Simulation summary

Ga2CS in R3m, neutral Ga monovacancy (4-fold site), 28-atom supercell, elemental reference states; PBE+D3(BJ) (remark: doubtful: it includes the strain energy of another functional's geometry); formation enthalpy 2.86 eV
Ca4Zr4S7O5 in P1; SevenNet-l3i5 (machine-learned potential); formation enthalpy -2.27 eV atom⁻¹
La2TeI2 in R-3m, 2D sheet, number of layers: 1; LDA (VWN); electronic DOS in a window of about ±0.2 eV centered on the Fermi energy 0.515 states/eV per atom
Hf3Zr2S5Te5 in P3m1, Sc incorporated on the Zr sublattice (site 1 of 2), 25% Sc-doped; optB88-vdW; electronic DOS in a window of about ±0.4 eV centered on the Fermi energy 0.241 states/eV per atom
Bi4InSbTe9 in Cm, 2D sheet, layer count 2; vdW-DF-cx (remark: doubtful); E_vac − E_CBM 4.77 eV
CdHgIn2Al2O8 in Pm; GGA-PBE; energy of mixing ΔE_mix (reference states: HgInAlO4 and CdInAlO4, both in space group R3m) 0.387 meV per atom
RuCo2NiSi8 in P4/mmm, Al incorporated on the Co sublattice, sublattice concentration 1/4; GGA-PBEsol; energy of substitution 2.24 eV
Nb2AsP in Imm2, (010) surface, 8.5 Å film; r²SCAN; surface energy 2.66 J/m^2